- CaBaSbH in P4/nmm, #129: r²SCAN+rVV10 magnetic moment per atom 0.00 μB per atom